Simulation summary

Compound  Space group  observed  Functional  Result
Li₆FeBr₈  I4/mmm  -  r2SCAN+U  formation energy from the elements -1.56 eV/atom
orthorhombic Sb₂Se₃  -  electron mass = 2.2 m_e  r2SCAN+rVV10  electron effective mass along [010] 0.11 m_e; me*[100] 0.22 m_e; me*[001] 0.30 m_e
Hf₃Zr₃NiSn₂  P6̄2m  -  DFT-r2SCAN  volume 21.1 Å³/atom
CaAg₅  F4̄3m  -  DFT-r2SCAN  orbital-resolved DOS at EF for Ca 3d (eV⁻¹ per Ca atom) 0.37; orbital-resolved DOS at EF for Ag 4d (eV⁻¹ per Ag atom) 0.046
Y₂TiIr₃Si₄  P4̄m2  -  DFT-r2SCAN  R(450 nm) 44 %; R(550 nm) 47 %; R(633 nm) 56 %; R(650 nm) 57 %
Y₃PdPtAgIn₃  P6̄  -  DFT-r2SCAN  wavelength of the dip in reflectivity 450 nm; reflectance R(λ_dip) 47 %
NbOBr₂  C2  -  r2SCAN+rVV10  O quadrupolar coupling constant CQ (absolute value) 1.51 MHz; highest nuclear quadrupole resonance frequency of oxygen 0.450 MHz
Ra2SbCl  R-3m  -  r2SCAN+rVV10  me* (DOS) 1.0 m_e; CB effective density of states at 300 K 2.6e+19 per cm³; energy offset of the second conduction band from the first 1.92 eV; effective mass (holes) 2.8 m_e; effective hole mass for density of states calculations 11 m_e; Nv at 300 K 9.4e+20 per cm³
Sc₄Pd₅Au  C2/m  -  DFT-r2SCAN  orbital-resolved DOS at EF for Sc 3d (eV⁻¹ per Sc atom) 0.77; orbital-resolved DOS at EF for Pd 4d (eV⁻¹ per Pd atom) 0.19; orbital-resolved DOS at EF for Au 5d (eV⁻¹ per Au atom) 0.095
Na₃MnCr₂S₆  C2/m  -  DFT-r2SCAN  mean Bader charge on sodium atoms 0.85 e; mean Bader charge on manganese atoms 1.37 e; mean Bader charge on chromium atoms 1.43 e; mean Bader charge on sulfur atoms -1.13 e
MgN₂I₂  C2/m  -  r2SCAN+rVV10  N quadrupolar coupling constant CQ (absolute value) 5.68 MHz; highest nuclear quadrupole resonance frequency of nitrogen 4.26 MHz; electric field gradient (EFG) Vzz at iodine nuclei -4.39 ×10²¹ V/m²; electric field gradient asymmetry η at the iodine nucleus 0.04; I quadrupolar coupling constant CQ (absolute value) 73.0 MHz; highest nuclear quadrupole resonance frequency of iodine 21.9 MHz
CsAuSe  Cmcm  -  r2SCAN+rVV10 shifted to the HSE06 gap  refractive index along the a axis at 589 nm 2.05; refractive index along the b axis at 589 nm 2.39; n (E ∥ c, λ = 589 nm) 2.51